First-principles data

AlN, Zn replacing Al, charge 0, spin 1/2, about C3v symmetry, nucleus: Al with 4 N at 1.85 to 1.91 Å, 3.76 Å from the atom with the most spin, mean of 6 alike
functional: DD-PBE0 on HSE06 geometries
quadrupole coupling eQVzz/h of ²⁷Al: -3.20 MHz
net spin on the atom (in its Voronoi cell): -0.001 electrons

amorphous In-Ga-Zn oxide (In:Ga:Zn = 3:1:1), In atom (with a share of the trapped electrons; neighbours O at 2.22, 2.25, 2.29 and 2.44 Å; nearest metal Ga at 2.60 Å; 2.46 Å from the defect) at an O vacancy holding one H (charge -1; as H on metal; the missing O was bonded to 4 In; nearest metals In at 2.2 Å, In at 2.3 Å, In at 2.5 Å, In at 2.6 Å and Ga at 3.5 Å)
functional: LAK ΔSCF on r2SCAN geometries
remark: not checked against measurements; a learned potential made the glass; it may ionize in a larger cell; metals trap two of the electrons, and in HSE06 such forms are almost never as stable as charge +1; without the cell's charged background, about 0.2 eV higher per unit of positive charge
core-level In 3d binding-energy shift (relative to its element's mean in the defect-free film): -0.12 eV

Al/Ru-terminated RuAl(110) with adsorbed AlF3
functional: optB88-vdW//rev-vdW-DF2
remark: the same calculation in rev-vdW-DF2 missed its lab check
adsorption energy (negative if bound): -1.71 eV
formation energy (against Al(s), HF(g) and H2(g)): -5.77 eV

CF2 adsorbed on the Rh (100) facet
functional: optB88-vdW//rev-vdW-DF2
remark: the same calculation in rev-vdW-DF2 missed its lab check
formation energy (against HF(g), CH4(g) and H2(g)): 1.60 eV

amorphous In-Zn oxide (In:Zn = 1:3), Zn atom (bonded to 4 O; 3.93 Å from the defect) at an O vacancy holding two H (charge +2; as one H on metal and a hydroxyl; the missing O was bonded to 1 In and 3 Zn; nearest metals In at 1.9 Å, Zn at 2.2 Å, Zn at 2.2 Å, Zn at 2.3 Å and In at 3.3 Å)
functional: HSE06 on r2SCAN geometries
remark: such values missed their lab check; a learned potential made the glass
quadrupole coupling C_Q of ⁶⁷Zn: 16.5 MHz

bare w-ZnO(10-10), ordered monolayer of the carboxylic acid C8H8O2 (R-COOH → RCOO* + H*, R = benzyl, H* on a surface anion), molecular coverage 2.98 nm⁻², 1 per periodic cell
functional: rev-vdW-DF2
remark: this kind of calculation missed its lab check; such changes were mostly too negative
change in work function on coating (the step in the vacuum level, with no band bending): -0.83 eV

Si on C's site near the interface of nitrided SiO2 on the polar faces of 4H-SiC, 3.1 Å into the 4H-SiC from interface 2, the C face, (000-1), of 4H-SiC against nitrided SiO2, at a site bonded to 4 Si
functional: TASK
remark: one site in one model; not converged with the cell's size; the same calculation in HSE06 missed its lab check
effective correlation energy U (charge 0): 1.43 eV

reaction SiHCl3* → SiCl3* + H* on Co/Si-terminated CoSi(100) precovered with 1.9 (EtCp) per nm², simulation cell of 1.56 nm² in the surface plane
functional: harmonic transition-state theory on optB88-vdW//rev-vdW-DF2
remark: the same calculation in rev-vdW-DF2 missed its lab check on clean surfaces' barriers; any barrier to entering the layer is left out; may be too fast, as any rise to the separated fragments isn't counted
log10 of the reaction probability per collision from the gas (300 °C, if the layer doesn't block it): -1.8

aqueous equilibrium [Cd(SO4)(H2O)5] + SO4²⁻ ⇌ [Cd(SO4)2(H2O)4]²⁻ + H2O, ligand, in any protonation state: sulfate
functional: ωB97M-V/C-PCM//B3LYP-D4 with no outer waters
remark: the same calculation in ωB97M-V/SMD missed its lab check
log10 of the binding constant at 25 °C: 11.8

oxygen vacancy with 2 incorporated hydrogen atoms near the interface of amorphous SiO2 on amorphous InGaZnO4, 3.1 Å from interface 2 on the amorphous InGaZnO4 side
functional: HISS
remark: one site in one model; the glass itself may hold the carrier; the passivant doesn't stay bonded at the defect; an unsure charge correction; the same calculation in HSE06 missed its lab check
transition level above valence band of amorphous InGaZnO4 (+4/+2): 2.80 eV

α-Al2O3 (R-3c), Hg replacing Al, total spin moment of 1 μB in the 0 charge state and 0 μB in the -1 charge state
functional: r²SCAN
remark: the carrier changes its orbital on the way; such barriers missed their lab check, and real ones can be far lower
Marcus capture barrier (hole capture at charge -1): 0.03 eV

ZrO2 on Si(001) with an interfacial SiO2 layer, interstitial H (charge -1; 2.7 Å into the amorphous SiO2 from the SiO2/ZrO2 interface nearest the channel's upper face; nearest its centre are H at 0.0 Å, Zr at 1.8 Å and O at 2.7 Å) in a stack
functional: PBEsol on HSE06 geometries
remark: atoms' shifts narrowly missed their lab check; one small model of the interface
initial-state O 1s binding-energy shift caused by the defect (one atom 3.5 Å from the defect's centre): -0.44 eV
initial-state Si 2p binding-energy shift caused by the defect (one atom 3.6 Å from the defect's centre): -0.15 eV
initial-state O 1s binding-energy shift caused by the defect (mean over 2 atoms 3.6 Å from the defect's centre): -0.14 eV
initial-state O 1s binding-energy shift caused by the defect (one atom 3.8 Å from the defect's centre): -0.09 eV
initial-state O 1s binding-energy shift caused by the defect (one atom 4.0 Å from the defect's centre): -0.07 eV
initial-state Si 2p binding-energy shift caused by the defect (one atom 4.0 Å from the defect's centre): -0.01 eV

monoclinic ZrO2 (P21/c), Nb on Zr's site next to Sr on Zr's site, in its lowest form at each charge
functional: HSE06
remark: the supercell may bias an open shell's anisotropy; its two charges lie on unlike sites or axes; it may have changed its form; not checked against measurements
transition level above the valence band top at -2% biaxial strain in the (001) plane (-1/-2): 4.499 eV

hydroxylated cubic bixbyite In2O3(111) (3.4 bridging OH/nm²), Cl atom (in Cl3Hf; bonded to Hf, and to In of the surface) of reacted HfCl4 (split into Cl3Hf (on In and O) and Cl (on In)), θ = 0.56 nm⁻²
functional: r2SCAN ΔSCF on r2SCAN+rVV10 geometries
remark: its lab check passed, but had no case like this; other products may be lower
core-level Cl 2p3/2 binding energy (from the vacuum level of the adsorbate-free surface, calibrated to one measured line): 202.71 eV

amorphous Ga2O3, O atom (bonded to 3 Ga at 1.82 to 2.02 Å), defect-free, quenched sample 8
functional: r2SCAN with semicore states
remark: such values missed their lab check; a learned potential made the glass; the sign means little, as η is near 1
quadrupole coupling C_Q of ¹⁷O: -4.83 MHz

a free-standing (101) film of 6 cation layers cut from tetragonal (P42/nmc) ZrO2, indexed on a 3.6 × 3.6 × 5.2 Å cell, with 2 H2O taken up on each face, doped with 1 Ge for Zr per 45 Å² cell, dopants in the outermost cation layer
functional: r2SCAN+rVV10
remark: not checked against measurements
solution energy (taking up rutile GeO2 and giving off monoclinic ZrO2): -0.069 eV per Ge